Calculated properties

compound  system  method  remark  energy relative to the wurtzite film [meV per formula unit]
layered hexagonal (held flat) AlN with Ca on 8.33% of the cation sites and Hf on 8.33% of the cation sites  clamped to the wurtzite phase's (0001) plane at 0% biaxial strain, one quasi-random Al40Ca4Hf4N48 cell  r²SCAN  not checked against measurements  369.7
Zn-Zr co-doped h-BN-like AlN (8.33% Zn, 8.33% Zr of cation sites), constrained to be planar  in-plane cell vectors of the wurtzite phase's (0001) plane scaled by +2% biaxial strain, one special quasi-random Al40Zn4Zr4N48 cell  r2SCAN+rVV10  not checked against measurements  229.6
Ca-Ti co-doped h-BN-like AlN (16.7% Ca, 16.7% Ti of cation sites), constrained to be planar  in-plane cell vectors of the wurtzite phase's (0001) plane scaled by -3% biaxial strain, one special quasi-random Al32Ca8Ti8N48 cell  PBEsol  not checked against measurements  511.5
layered hexagonal AlN doped with 33.3 cat% Y, held flat  in-plane cell vectors of the wurtzite phase's (0001) plane scaled by +3% biaxial strain, one special quasi-random Al32Y16N48 cell  LDA  not checked against measurements  158.8